formula	symmetry	case	method	remark	result
ordered GeS0.4Te0.6	Cm, No. 8	-	DFT (PBE)	-	theoretical electronic band gap 0.47 eV
Al3As2Sb(100) surface	Imm2, No. 44	thickness t = 4.1 Å	DFT (PBEsol)	-	CBM depth below vacuum 3.78 eV
BiIr2NbS8	-	neutral Vac_{S} center (site 5 of 8) in a sheet, 36-atom host supercell, chemical potentials taken from the elemental phases	DFT (PBE)	doubtful: it includes the strain energy of another functional's geometry	defect formation energy 0.74 eV
InCu3O2	R-3m, No. 166	-	SevenNet-0 (machine-learned potential)	doubtful: it relaxed to a cell whose proportions differ from the given one's by over 8%	VRH shear modulus G 14.80 GPa; isotropic Young's modulus in the Voigt–Reuss–Hill (VRH) scheme 41.70 GPa; elastic modulus C11 100.7 GPa; elastic modulus C12 57.69 GPa; elastic modulus C13 61.30 GPa; elastic modulus C33 132.1 GPa
AlCl3	-	Ge_{Al} center in a sheet, 25% Ge doping	DFT (PBE)	-	vertical height h between the lowest and highest atoms 2.783 Å; average distance from the dopant site to its 6 nearest neighbors 2.493 Å; ΔA_atom/A_atom 3.303 %
RuNiSi4	P4/mmm, No. 123	-	DFT (PBEsol)	-	wavenumber of the lowest-lying optical phonon at the Brillouin zone centre (negative if imaginary) 130.6 cm⁻¹
MgZnSnGeN4	P1, No. 1	-	DFT (PBE)	-	average electron effective mass 0.15 m₀
rutile GeO2	P42/mnm	(100) surface, 6.6 Å film	DFT (PBEsol)	-	surface energy γ 1.05 J/m²
MoGeSi	I4mm	-	PET-OMAD-S (machine-learned potential)	-	bulk modulus B0 186 GPa
SrAl2Si2	P-3m1, No. 164	Sn_{Al} center, 1-in-12 replacement	revPBE+D3(BJ)	-	density of states within about 0.4 eV of the Fermi energy 0.155 states/eV per atom
ordered Hf0.25Zr0.75O2	I-42m, No. 121	N_{O} center (next to 1 Hf and 1 Zr), 1-in-16 replacement	HSE06@PBE	doubtful	total spin moment ms of the cell 1 μ_B
Ag2AlGaSe2Te2	C2, No. 5	-	PET-OMat-S+D3(BJ) (machine-learned potential)	-	mixing enthalpy with respect to I212121 AgAlSeTe and I212121 AgGaSeTe 0.292 meV/atom
SnGeSSe3	-	2D form	DFT (PBEsol)	doubtful	CBM depth below vacuum 5.52 eV
ordered Ta0.5Nb0.5N	Pmm2, No. 25	-	r2SCAN meta-GGA	-	theoretical electronic band gap 0.00 eV
Ga4ScAlN6	Cm, No. 8	C_{N} center (site 2 of 6), 1-in-18 replacement	r2SCAN meta-GGA	-	unit cell dimension a 11.86 Å; b 3.213 Å; c lattice constant 7.663 Å; average distance from the dopant site to its 4 nearest neighbors 2.039 Å; ΔV_atom/V_atom 0.762 %
AlB2-type MoB2	-	S_{B} center, 1-in-16 replacement	r2SCAN meta-GGA	-	substitution energy E_sub 2.81 eV